Calculations on Tl2RaS2 in R-3m with r²SCAN+rVV10 yield a hole mass (in the ab plane) of 0.53 m_e and a hole mass (along c) of 0.35 m_e.
With r²SCAN+rVV10, we obtain for S4N2 in P4_2nm a hole mass (in the ab plane) of 15 m_e and a hole mass (along c) of 7.7 m_e.